hexagonal LaIr₅ (space group P6/mmm) by r2SCAN => absorption cross section per particle volume (C_abs/V) for a small sphere immersed in water, 400 to 700 nm 14 μm²/μm³, absorption cross section per particle volume (C_abs/V) for a small sphere immersed in water, 700 to 1350 nm 3.0 μm²/μm³
ZrSnSb (space group P4/nmm) by r2SCAN => G 57.1 GPa, Young's modulus 142 GPa, lateral contraction ratio ν 0.25, density ρ 7.65 g/cm^3, bulk modulus (K) 93.3 GPa, elastic anisotropy (universal index) 0.51
orthorhombic CaGdCuS₃ (space group Cmcm) by r2SCAN => Cu–S nearest-neighbor distance 2.31 Å, Gd–S nearest-neighbor distance 2.75 Å, Ca–S nearest-neighbor distance 2.87 Å
hexagonal Sr₂Pd₃Cu (space group P6₃/mmc) by r2SCAN => interband part of Im ε(ω) at a photon energy of 3 eV 11, interband part of Im ε(ω) at a photon energy of 5 eV 4.8
triclinic YWO₄Br (space group P1̄) by r2SCAN => elastic stiffness C45 1.6 GPa, elastic stiffness C46 2.2 GPa, elastic stiffness C56 3.5 GPa
tetragonal Sr₃Au₂In (space group P4/mmm) by r2SCAN => g(EF) 0.57 per eV per atom
monoclinic TaRu₂Te₆ (space group C2/m) by r²SCAN+rVV10 => μ_0M_s 0.020 T, spin polarization at the Fermi level -2 %
triclinic BaSrDyNbO₆ (space group P1̄) by r²SCAN shifted to the HSE06 gap => RI (long-wavelength limit) 2.04, optical permittivity ε_opt 4.15, index of refraction n for 589 nm light 2.08, birefringence in the long-wavelength limit 0.016, birefringence (λ = 589 nm) 0.017, Abbe value 31
triclinic C₃₀H₃₄ (space group P1̄) by r²SCAN + SOC => r²SCAN energy gap with spin-orbit interaction 1.71 eV
tetragonal MnIr₃ (space group I4/mmm) by r2SCAN => spectral reflectance R(λ) at 450 nm 68 %, spectral reflectance R(λ) at 550 nm 66 %, spectral reflectance R(λ) at 633 nm 66 %, spectral reflectance R(λ) at 650 nm 66 %
orthorhombic YMg₂Pd (space group Cmcm) by r2SCAN => elastic stiffness C11 86.3 GPa, elastic stiffness C12 54.3 GPa, elastic stiffness C13 55.8 GPa, elastic stiffness C22 110 GPa, elastic stiffness C23 38.9 GPa, elastic stiffness C33 87.6 GPa
monoclinic CuAu₂Te₄ (space group C2/m) by r2SCAN => Cu-3d N(EF) per eV per Cu atom 0.15, Au-5d N(EF) per eV per Au atom 0.19, Te-5s N(EF) per eV per Te atom 0.021, Te-5p N(EF) per eV per Te atom 0.59